Calculated properties

## gallium arsenide (GaAs) [F-43m], interstitial Ag diffusion, zinc-blende, +1 charge state
r2SCAN results
migration barrier in all three dimensions: 0.28 eV

## monoclinic gallium(III) oxide, complex of C substituting for O and Mg substituting for Ga
r2SCAN results
remark: the host may rearrange around C_O–Mg_Ga(+1); the host may rearrange around C_O(+2)
binding energy of the complex (positive means attraction) for C_O[2+] + Mg_Ga[-] → (C_O-Mg_Ga)[+]: 0.87 eV

## Co2Fe0.25V0.75Al [Fm-3m], chemically disordered alloy
r2SCAN results
ΔH_mix: 8.4 meV atom⁻¹
solid-solution interaction parameter W: 0.179 eV per shared site
total spin moment per atom: 0.69 μ_B/atom
theoretical density: 7.04 g/cm3
departure of the cell volume from Vegard's law (positive if larger): 0.1 %

## boron nitride (BN), interstitial Be diffusion, zinc-blende, +2 charge state
RPA+ on HSE06's orbitals results
remark: this method missed its lab check
migration energy for three-dimensional diffusion: 1.97 eV

## HfMg3Sc4(100) surface [P4/mmm], half a layer of Sc termination above Mg3Hf
r2SCAN results
vacuum work function: 3.2 eV

## GaAuZr [P-6m2]
r2SCAN results
ΔH_f: -0.7 eV/atom

## Bi2Sn2PtSe2 [C2/m]
r²SCAN+rVV10 results
exfoliation energy: 31.5 meV/Å^2
exfoliation energy: 112 meV atom⁻¹
monolayer density of states at the Fermi level: 0.37 per eV per atom
single-layer work function Φ: 4.83 eV
single-layer thickness (outermost atoms, center to center): 6.13 Å

## Sb2S3 [C2/m], interstitial S, in the growth that favours it most
r²SCAN+rVV10 with HSE06 band edges results
formation energy at the VBM for charge state +2: -0.44 eV
formation energy at the VBM for charge state +1: 0.11 eV
formation energy at the VBM for charge state 0: 0.38 eV
formation energy at the VBM for charge state -2: 2.44 eV